Simulation summary

I-Cu2WS4 was studied in r2SCAN+rVV10, where its E_f equals -0.52 eV/atom.